free pair of neutral zinc and lead atoms, lowest electronic state found, head-on collision, by centre-of-mass energy; scalar-relativistic PBE0 (remark: not checked against measurements); apsis of the collision at 300 eV 0.921 angstrom; apsis of the collision at 1000 eV 0.678 angstrom; apsis of the collision at 3000 eV 0.4994 angstrom
amorphous In-Ga-Zn oxide (In:Ga:Zn = 4:2:3), O atom (bonded to 2 In and 2 Zn at 1.94 to 2.17 Å), defect-free, quenched sample 2; r²SCAN with semicore states (remark: such values missed their lab check; a learned potential made the glass); ¹⁷O QCC (C_Q) 3.65 MHz
SiMe3F adsorbed on bare C54-TiSi2(001), coverage 0.64 per nm², intact; r²SCAN+rVV10 (remark: the thin slab distorts; the surface is metastable, as it has a lower form; at best metastable, as a reacted form is lower in r2SCAN+rVV10); net atoms-in-molecules (Bader) charge on the adsorbate -0.04 e; adsorbate-induced work-function shift, Δφ -0.69 eV
bare RuAl(110) surface, Cl atom (in Cl3Ti; bonded to Ti, and to Ru of the surface; one of 3 alike) of reacted TiCl4 (split into Cl3Ti (on Al and Ru) and Cl (on Al and Ru)), coverage 1.00 per nm²; RPBE ΔSCF on r²SCAN+rVV10 geometries (remark: its lab check passed, but had no case like this; other products may be lower); chlorine 2p3/2 electron binding energy below the Fermi level after calibration against a single experimental peak 198.74 eV
the gas-phase dissociation AuMe(N2) → AuMe + N2; ωB97M-V//ωB97X-D3(BJ) (remark: not checked against measurements); D_0 0.60 eV
Pd5AgP (space group P4/mmm); DFT-HSE06 (remark: not checked against measurements); ρ₀λ product along a (constant mean free path approximation) 14.0 ×10⁻¹⁶ Ω m²; c-axis ρ₀λ figure of merit in the constant-mean-free-path approximation 12.7 ×10⁻¹⁶ Ω m²; direction-averaged ρ₀λ product (constant mean free path approximation) 13.5 ×10⁻¹⁶ Ω m²
polar orthorhombic HfO2 whose cation sites are 6.25% Al and 6.25% Y, with 3.12% of the O sites vacant to compensate, stress-free, one quasi-random Hf28Al2Y2O62 cell; DFT-PBEsol (remark: not checked against measurements; the polar phase is strongly distorted); unit-cell dimension a 5.193 angstrom; cell length b 5.049 angstrom; c-axis lattice parameter 5.050 angstrom
reaction of adsorbed IrF6 with adsorbed Si to give adsorbed IrF5 and adsorbed SiF on Ir(111) pre-covered with 7.8 Si atoms per nm², 1.03 nm² cell; rev-vdW-DF2 (remark: this method missed its lab check on clean surfaces' barriers; only an estimate, as no saddle converged; it binds differently on the clean surface; the top lies below the separated reactants or products); change in transition-state energy from the clean surface, with both energies relative to the gas -2.60 eV